Σ3 [1-10] tilt ATGB in fcc Cu with (33-1) and (1 1 13) terminating planes
functional: r2SCAN
radius of the largest interstitial hole, to the nearest nucleus: 1.92 Å

zinc blende Ge₀.₅Si₀.₅ (F-43m, No. 216), Mg atom occupying a Si lattice site (Mg_Si), ordered model, charge -2, no free-carrier scattering, 1e20 defects/cm³
functional: r²SCAN + T-matrix and Boltzmann transport
remark: this method missed its lab check on dopants that give free carriers; the change in the bonds probably reaches beyond the atoms calculated; the real, disordered material conducts heat much less well
reduction of the lattice thermal conductivity at 300 K: 61 %
added thermal resistivity at 300 K: 12 m K/kW

beta-gallium oxide (C2/m, No. 12), missing O atom (v_O), charge 0, on the O site with 3 Ga at 1.84 to 1.94 Å
functional: r2SCAN
remark: the vacancy's electrons may be shared out unevenly
Bader charge of Ga (mean over 2 atoms 1.6 Å from the defect's centre): 1.32 e
Bader charge of Ga (one atom 2.1 Å from the defect's centre): 1.89 e
Bader charge of O (one atom 2.7 Å from the defect's centre): -1.31 e
Bader charge of O (mean over 2 atoms 2.8 Å from the defect's centre): -1.29 e
Bader charge of O (mean over 6 atoms 2.9 Å from the defect's centre): -1.30 e
Bader charge of O (mean over 3 atoms 3.0 Å from the defect's centre): -1.31 e

IrSi (iridium monosilicide) (Pnma, No. 62), freestanding 0.44-nm-diameter nanowire oriented along the [100] direction, 6 atoms per repeat, as Ir3Si3
functional: r2SCAN
share of the bulk's bonds lost in the ideal cut (bonds of up to 2.89 Å): 50 %
share of undercoordinated atoms in the ideal cut: 100 %

low-density non-crystalline InGaZnO₄ (mass density 4.75 g/cm³), O atom (bonded to 1 In and 2 Zn at 1.87 to 1.99 Å), defect-free, quenched sample 2
functional: HSE06 on r²SCAN geometries
remark: such values missed their lab check; a learned potential made the glass; the sign means little, as η is near 1
quadrupole coupling C_Q of ¹⁷O: 5.95 MHz

Si(100)-(2×1), with one H on each dimer atom, etch step (*Si)2(*SiH)SiBr + HF(g) → (*Si)2SiBrF + *SiH2 (HF breaking the Si-Si dimer bond), 1.18 nm² cell
functional: transition-state theory on HSE06-D3(BJ)//r²SCAN+rVV10 with a ωB97M-V cluster correction
remark: r2SCAN+rVV10 missed its lab check on barriers
log10 of the rate of crossing the barrier in s⁻¹ (from the gas at 1 Torr, per free site, 25 °C): -22.2
log10 of the rate of crossing the barrier in s⁻¹ (from the gas at 1 Torr, per free site, 250 °C): -11.3
log10 of the rate of crossing the barrier in s⁻¹ (from the gas at 1 Torr, per free site, 600 °C): -5.4
log10 of the rate constant of crossing the barrier in s⁻¹ (from the adsorbed state, 25 °C): -16.9
log10 of the rate constant of crossing the barrier in s⁻¹ (from the adsorbed state, 250 °C): -4.3

amorphous indium gallium oxide with an atomic In:Ga ratio of 1:5, Ga atom (neighbours O at 1.83, 1.83 and 1.85 Å; nearest metal Ga at 2.84 Å; 1.91 Å from the defect) with the most spin in its sphere at an O vacancy (charge +1; the missing O was bonded to 4 Ga; nearest metals Ga at 1.9 Å, Ga at 2.2 Å, Ga at 2.3 Å, Ga at 2.4 Å and Ga at 3.5 Å)
functional: r2SCAN
remark: a learned potential made the glass; it may ionize in a larger cell; this form is never the stable one in HSE06
net s spin on the atom (in its PAW sphere): 0.096 electrons
net p spin on the atom (in its PAW sphere): 0.089 electrons
net d spin on the atom (in its PAW sphere): 0.010 electrons

ordered Ge₀.₂₅Si₀.₇₅ (P-4m2, No. 115), Fe interstitial (Feᵢ), an ordered alloy
functional: r2SCAN
remark: may be far off, from a poor partition
Bader charge of the Fe atom (defect charge +1): 0.42 e
Bader charge of the Fe atom (defect charge 0): 0.22 e

CH₂C(C)NH₂ adsorbed on the Mo/N-terminated (001) surface of β-Mo₂N
functional: rev-vdW-DF2
remark: the program warned about an electronic state
net Bader charge on the adsorbate: -1.02 e
work function change on adsorption (one adsorbate per 1.08 nm²): -0.46 eV
highest harmonic wavenumber of the adsorbate: 3431 cm-1

CH3CC adsorbed on Rh(111)
functional: rev-vdW-DF2
net Bader charge on the adsorbate: -0.45 e
work function change on adsorption (one adsorbate per 1.01 nm²): -0.48 eV
highest harmonic wavenumber of the adsorbate: 3016 cm-1

MoOCl₄(a) → MoCl₄(a) + O(a) on the Si-terminated (110) face of Mo₃Si
functional: rev-vdW-DF2
remark: this method puts whole depositions too far uphill
reaction energy (each species adsorbed separately): -0.13 eV

hydroxylated α-cristobalite SiO₂(101) with 4.9 single silanols per nm², reaction O-H* + SiMe3(NMe2) + H2O → O-SiMe3* + HNMe2 + H2O (first ligand exchange), 1.63 nm² cell
functional: ωB97M-V//r²SCAN+rVV10
remark: r2SCAN+rVV10 missed its lab check on barriers; a lower path may exist
activation barrier (from an intermediate): 0.48 eV
transition-state energy (relative to the separated reactants): -1.12 eV
reverse barrier (from the adsorbed products): 0.90 eV
overall barrier (largest rise from any state to a later one, desorption included): 1.01 eV